When aqueous [RuOF4(H2O)] (octahedral, triplet) is calculated with ωB97M-V/SMD//B3LYP-D4 with no outer waters, the HOMO level is -11.826 eV, the LUMO energy (may be a diffuse state) is -3.847 eV, the solvation free energy (continuum model) is -56.0 kJ mol⁻¹ and the electric dipole moment is 4.62 D.
We ran ωB97M-V/SMD//B3LYP-D4 with no outer waters on aqueous [CrOF5]⁻ (octahedral, singlet) and found that its HOMO level is -12.196 eV, its LUMO energy (may be a diffuse state) is -3.706 eV, its solvation free energy (continuum model) is -219.4 kJ mol⁻¹ and its magnitude of the dipole moment with the center of mass as origin is 4.62 D.
We ran ωB97M-V/SMD//B3LYP-D4 with no outer waters on [Ti(C₈H₅O₄)(OH)₃(H₂O)₂] (solvent: water) (distorted octahedral, singlet, ligand bound by 1 carboxyl O, protonated at carboxyl O; ligand, in any protonation state: phthalate) and found that its HOMO level is -9.712 eV, its LUMO energy (may be a diffuse state) is 0.279 eV, its solvation free energy (continuum model) is -179.1 kJ mol⁻¹ and its electric dipole moment is 15.41 D.
When aqueous [BiF3(H2O)2] (distorted square pyramidal, singlet) is calculated with ωB97M-V/SMD//B3LYP-D4 with no outer waters, the HOMO level is -10.998 eV, the LUMO energy (may be a diffuse state) is 0.821 eV, the solvation free energy (continuum model) is -170.5 kJ mol⁻¹ and the electric dipole moment is 11.60 D.
We ran ωB97M-V/SMD//B3LYP-D4 with no outer waters on [GaCl₂(OH)(H₂O)₂] (solvent: water) (trigonal bipyramidal, S = 0) and found that its HOMO level is -10.717 eV, its LUMO energy (may be a diffuse state) is 0.347 eV, its solvation free energy (continuum model) is -116.0 kJ mol⁻¹ and its electric dipole moment is 3.89 D.
When [Cu(C₂H₈N₂)₂]⁺ in aqueous solution (distorted tetrahedral, singlet, ligand bound by 4 amine N; ligand, in any protonation state: ethylenediamine) is calculated with ωB97M-V/SMD//B3LYP-D4 with no outer waters, the HOMO level is -7.730 eV, the LUMO energy (may be a diffuse state) is 0.988 eV, the solvation free energy (continuum model) is -195.7 kJ mol⁻¹ and the magnitude of the dipole moment with the center of mass as origin is 0.04 D.
We ran ωB97M-V/SMD//B3LYP-D4 with no outer waters on [CeF₂(OH)(H₂O)₂] (solvent: water) (distorted trigonal bipyramidal, doublet) and found that its HOMO level is -7.996 eV, its LUMO energy (may be a diffuse state) is 0.405 eV, its solvation free energy (continuum model) is -260.1 kJ mol⁻¹ and its electric dipole moment is 15.48 D.
We ran ωB97M-V/SMD//B3LYP-D4 with no outer waters on [Au(C₆H₅N₃)(H₂O)]⁺ in aqueous solution (linear, singlet, ligand bound by 1 ring N, protonated at ring N; ligand, in any protonation state: benzotriazole) and found that its HOMO level is -9.357 eV, its LUMO energy (may be a diffuse state) is 0.089 eV, its solvation free energy (continuum model) is -247.0 kJ mol⁻¹ and its magnitude of the dipole moment with the center of mass as origin is 2.08 D.
We ran ωB97M-V/SMD//B3LYP-D4 with no outer waters on aqueous [ScF6]³⁻ (octahedral, singlet) and found that its HOMO level is -10.856 eV, its LUMO energy (may be a diffuse state) is 1.059 eV, its solvation free energy (continuum model) is -1868.8 kJ mol⁻¹ and its magnitude of the dipole moment with the center of mass as origin is 0.01 D.
We ran ωB97M-V/SMD//B3LYP-D4 with no outer waters on [Ta(C₂H₄NO₂)(OH)₄] (solvent: water) (distorted octahedral, singlet, ligand bound by 1 O on N and 1 carbonyl O, protonated at amide N; ligand, in any protonation state: acetohydroxamate) and found that its HOMO level is -9.278 eV, its LUMO energy (may be a diffuse state) is 0.789 eV, its solvation free energy (continuum model) is -114.6 kJ mol⁻¹ and its electric dipole moment is 10.51 D.
When [Co(C₂H₇NO)(H₂O)₄]3+ (solvent: water) (octahedral, singlet, ligand bound by 1 alcohol OH and 1 amine N, protonated at coordinated alcohol O; ligand, in any protonation state: ethanolamine) is calculated with ωB97M-V/SMD//B3LYP-D4 with no outer waters, the HOMO level is -12.173 eV, the LUMO energy (may be a diffuse state) is -1.293 eV, the solvation free energy (continuum model) is -1922.3 kJ mol⁻¹ and the magnitude of the dipole moment with the center of mass as origin is 3.64 D.
We ran ωB97M-V/SMD//B3LYP-D4 with no outer waters on aqueous [Hf(SO3)(OH)2(H2O)3] (pentagonal bipyramidal, singlet, ligand bound by 2 O; ligand, in any protonation state: sulfite) and found that its HOMO level is -9.197 eV, its LUMO energy (may be a diffuse state) is 0.603 eV, its solvation free energy (continuum model) is -252.1 kJ mol⁻¹ and its electric dipole moment is 17.78 D.